compound	space group	case	functional	result
CrNb$_{2}$Ta$_{3}$C$_{6}$	P3m1, No. 156	Fe$_{Cr}$, 1 out of 4	HSE06	density of states N(E) averaged over approximately E$_{F}$ ± 0.4 eV 0.242 states/eV per atom; near-E$_{F}$ spin polarization -12.30 %; net μ$_{spin}$ per cell 11.24 Bohr magnetons; maximum local spin moment 3.647 Bohr magnetons
V$_{2}$Hf$_{3}$Se$_{9}$Te	P3m1, No. 156	-	vdW-DF-cx	density of states N(E) averaged over approximately E$_{F}$ ± 0.4 eV 0.408 states/eV per atom; near-E$_{F}$ spin polarization 66.77 %; maximum local spin moment 1.334 Bohr magnetons